Q: What does r2SCAN meta-GGA give for Nb3Mo in Fm-3m?
A: The density is 9.00 g cm⁻³, the decomposition energy (negative if stable) is 21 meV per atom, the energy of cohesion is 6.26 eV/atom and the N(E_F) is 1.08 per eV per atom.

Q: What does r²SCAN+rVV10 give for OsGaAs in C2/m?
A: The density is 11.80 g cm⁻³, the decomposition energy (negative if stable) is 178 meV per atom, the energy of cohesion is 5.01 eV/atom and the N(E_F) is 0.07 per eV per atom.

Task: estimate the r²SCAN+rVV10 result for NaAcO2 in P2_1/c.
Answer: shear modulus G 47 GPa and Young's modulus of elasticity 120 GPa

Q: What does r2SCAN meta-GGA give for CaC6 in P6/mmm?
A: The theoretical bandgap energy is 0.00 eV.
Measurements on CaC6 (R-3m) find a band gap of 0 eV (a metal, no gap).

Q: What does r2SCAN meta-GGA give for Ca2Pb (100) in Pnma?
A: The IP is 2.70 eV.

Task: estimate the r²SCAN+rVV10 result for Sm3Ni6Sb5 in Pmmn.
Answer: density 8.91 g cm⁻³, decomposition energy (negative if stable) -1 meV per atom and N(E_F) 0.51 per eV per atom

Task: estimate the r²SCAN+rVV10 result for ZnGaAl2 in R3m.
Answer: V/N 15.9 Å^3/atom

Q: What does r2SCAN meta-GGA give for Ra6ThO8 (110) in Fm-3m?
A: The surface energy per unit area is 0.59 J m⁻².